Simulation summary

formula & space group & case & theory & remark & electron effective mass m* [m0] \\
\hline
Al$_{5}$InN$_{6}$ & #156 & - & DFT-r2SCAN & - & 0.43 \\
BiCdClS$_{2}$ & - & 2D form & DFT-PBEsol & - & 0.20 \\
Nb$_{2}$O$_{10}$TaV & #81 & ε$_{biax}$ = -1.2% in the (001) plane & DFT-PBE & doubtful & 1.10 \\
SnTi3S8 & P-4 & on the lattice of SnTi3Se8 & BLYP & doubtful: it relaxed to a cell whose proportions differ from the given one's by over 8% & 2.13 \\
IrPS & #31 & - & DFT-PBEsol & - & 0.44 \\
calcium phosphide & #164 & uniaxial [11$\bar{2}$0] strain of +1% & GLLB-SC & - & 0.55 \\
C$_{7}$Si$_{6}$Sn & #160 & - & DFT-PBE & - & 0.44 \\
O$_{6}$Pb$_{3}$Se & #63 & external pressure of 6 GPa & rVV10 & - & 0.42 \\
BAl3As4 & Amm2 & +3% biaxial strain in the (100) plane & GLLB-SC & - & 0.11 \\
CaLuScSe$_{2}$Te$_{2}$ & #10 & - & revPBE & doubtful & 0.36 \\
mercurous sulphate & #13 & ε$_{biax}$ = -1% in the (001) plane & vdW-DF2 & - & 0.32 \\
Al$_{3}$GaInSb$_{5}$ & #44 & - & revPBE+D3(BJ) & - & 0.06 \\
ClCs$_{2}$F & #166 & - & DFT-r2SCAN & - & 0.42 \\
Al4Se3S & P3m1 & - & r2SCAN+D3(BJ) & - & 0.61 \\
MgAgAs-type GePtTi & - & ε$_{biax}$ = +1.6% in the (001) plane & WC & doubtful & 0.52 \\
BrKO$_{3}$ & #160 & - & DFT-PBE & - & 0.86 \\